Computed values

Compound; Space group; Functional; Remark; Result
Hf2Ti2N3; C2/m; r2SCAN meta-GGA; -; B_0 232 GPa
hexagonal Hf6RuBi2; P-62m; r2SCAN meta-GGA; -; "interband imaginary permittivity ε″ at 0.5 eV 61; interband imaginary permittivity ε″ at 0.75 eV 36; interband imaginary permittivity ε″ at 1 eV 31; interband imaginary permittivity ε″ at 1.25 eV 26; interband imaginary permittivity ε″ at 1.5 eV 26; interband imaginary permittivity ε″ at 2 eV 21"
Mn6Ni16P7; Fm-3m; r2SCAN meta-GGA; -; "log-log slope of magnetic moment versus volume 0.61; B 195 GPa"
orthorhombic Ba2AuIn5; Cmcm; r2SCAN meta-GGA; -; atomic volume 30 Å3/atom
tetragonal HfNbIr6; P4/mmm; r2SCAN meta-GGA; -; formation energy from the elements -0.8 eV per atom
tetragonal Ca2Pt4CuSb3; P-4m2; r2SCAN meta-GGA; -; "interband imaginary permittivity ε″ at 0.5 eV 53; interband imaginary permittivity ε″ at 0.75 eV 28; interband imaginary permittivity ε″ at 1 eV 19; interband imaginary permittivity ε″ at 1.25 eV 18; interband imaginary permittivity ε″ at 1.5 eV 19; interband imaginary permittivity ε″ at 2 eV 12"
CoTaSe4; Pmn21; r2SCAN+rVV10; -; "average Bader volume of Co 10.3 Å^3; average Bader volume of Ta 12.9 Å^3; average Bader volume of Se 25.5 Å^3"
YbHg2; P6/mmm; r2SCAN meta-GGA; -; "real part of the dielectric constant at a wavelength of 633 nm -14; optical dielectric constant (imaginary part, 633 nm) 17"
trigonal LuSnSbO6; P312; HSE06 hybrid DFT; -; theoretical bandgap energy 4.7 eV
RhCuSi; P4/nmm; r2SCAN meta-GGA; -; density of states at the Fermi level 0.13 per eV per atom
hexagonal Ti4C2SbTe; P-6m2; r2SCAN meta-GGA; -; resistivity–mean free path product along the worst axis 26.6 ×10⁻¹⁶ Ω m²
triclinic C18H14MnN8O4; P-1; r2SCAN+rVV10; -; "ΔE_hull 344 meV/atom; cohesive energy 5.07 eV per atom; calculated density 1.48 g/cm³"
tetragonal Cs2PoBr2Cl4; I4/mmm; r2SCAN+rVV10; -; splitting of the top two valence bands 0.60 eV
orthorhombic BaMn2PN; Cmcm; r2SCAN meta-GGA; -; "NN Mn–N separation 2.02 angstrom; NN Mn–P separation 2.46 angstrom; NN Ba–P separation 3.18 angstrom"
orthorhombic NbPtGe; Pnma; r2SCAN meta-GGA; -; "niobium 4d density of states at the Fermi energy per eV per niobium atom 1.00; platinum 5d density of states at the Fermi energy per eV per platinum atom 0.35; germanium 4s density of states at the Fermi energy per eV per germanium atom 0.013; germanium 4p density of states at the Fermi energy per eV per germanium atom 0.16"
Ca2InS4; P-1; r2SCAN meta-GGA; -; "mean Bader charge on calcium atoms 1.53 e; mean Bader charge on indium atoms 1.36 e; mean Bader charge on sulfur atoms -1.11 e"
Ce2Si7; Cmmm; r2SCAN meta-GGA; -; resistivity–mean free path product along the worst axis 15.7 ×10⁻¹⁶ Ω m²
cubic HfVFe4; F-43m; r2SCAN meta-GGA; -; "shear modulus 79.8 GPa; Young's modulus of elasticity 203 GPa; Poisson's ratio 0.27; calculated density 9.19 g/cm³; B 149 GPa; universal anisotropy factor A_U 0.42"
orthorhombic ordered Hg0.5Zn0.5I; Cmme; r2SCAN+rVV10; -; formation energy from the elements -0.4 eV per atom
monoclinic Ca2Rh3O8; C2/m; r2SCAN meta-GGA; -; "EFG tensor eigenvalue V_zz for Ca -2.17 ×10²¹ V/m²; quadrupole asymmetry parameter for calcium 0.06; absolute value of eQV_zz/h at the calcium nucleus 2.14 MHz; highest Ca NQR frequency 0.458 MHz"
cubic BaNi3As3; Pm-3n; r2SCAN meta-GGA; -; "number of 5p electrons per barium atom in filled states 6.0; band center ε_5p − E_F of occupied Ba states -13.37 eV; number of 3d electrons per nickel atom in filled states 8.9; band center ε_3d − E_F of occupied Ni states -2.02 eV; number of 4s electrons per arsenic atom in filled states 1.7; band center ε_4s − E_F of occupied As states -11.27 eV"
orthorhombic Sr6PtAg5; Cmmm; r2SCAN meta-GGA; -; "reflectivity at 450 nm 49 %; reflectivity at 550 nm 48 %; reflectivity at 633 nm 45 %; reflectivity at 650 nm 44 %"
monoclinic K3Gd(BH4)6; P21/c; r2SCAN shifted to the HSE06 gap; -; "threshold energy for direct absorption of 1 per micrometer 6.34 eV; theoretical onset energy in excess of the band gap E_g 0.08 eV; threshold energy for direct absorption of 10 per micrometer 7.34 eV; direct-transition absorption coefficient α(589 nm) 0.00 per μm; ideal solar conversion efficiency of a 0.5 micron thick PV cell without phonon-assisted absorption 0.0 %"
trigonal Ca4O3(OH)2; P-3m1; r2SCAN+rVV10; -; electron band mass 0.91 m_0
SmDyEr2N4; P2/m; r2SCAN shifted to the HSE06 gap; 4f levels left out; "theoretical onset energy in excess of the band gap E_g 0.28 eV; threshold energy for direct absorption of 10 per micrometer 1.27 eV; direct-transition absorption coefficient α(589 nm) 21 per μm; ideal solar conversion efficiency of a 0.5 micron thick PV cell without phonon-assisted absorption 22.1 %"
orthorhombic C10H7ClO; Pna21; r2SCAN+rVV10; -; "average Bader volume of C 10.3 Å^3; average Bader volume of H 5.8 Å^3; average Bader volume of O 15.9 Å^3; average Bader volume of Cl 31.0 Å^3"
rhombohedral Mg6InSn12; R-3; r2SCAN meta-GGA; -; "NN Mg–Sn separation 3.04 angstrom; NN In–Sn separation 3.13 angstrom"
orthorhombic PuSeI; Pmmn; r2SCAN+rVV10; -; "in-plane effective electron mass m*_e,∥ 11 m_0; n-type DOS effective mass 8.7 m_0; effective density of states for electrons at T = 300 K 6.4e+20 cm⁻³; gap to the next-higher conduction band in the same spin channel 0.00 eV; effective mass of a hole (m*_h) 6.8 m_0; effective mass of holes within the layers 4.6 m_0"
orthorhombic Sc2SnS4; Cmcm; r2SCAN meta-GGA; -; "slope of E_g versus pressure -75.9 meV/GPa; theoretical band gap volume deformation potential 4.74 eV; theoretical V(∂E_g^dir/∂V) 3.91 eV; B 62.5 GPa"
Mg3Zn2Ga3; Cmcm; r2SCAN meta-GGA; -; "EFG tensor eigenvalue V_zz for Zn 3.18 ×10²¹ V/m²; quadrupole asymmetry parameter for zinc 0.22; absolute value of eQV_zz/h at the zinc nucleus 9.38 MHz; highest Zn NQR frequency 2.79 MHz"
monoclinic ordered Na0.5Li1.5TiO3; C2/m; r2SCAN shifted to the HSE06 gap; -; "long-wavelength index of refraction 2.02; high-frequency dielectric constant 4.08; 589 nm refractive index 2.07; optical birefringence (λ → ∞) 0.128; 589 nm birefringence 0.145; Abbe value 27"
monoclinic K3Dy2TmO6; C2/m; HSE06 hybrid DFT; 4f levels left out; theoretical bandgap energy 5.6 eV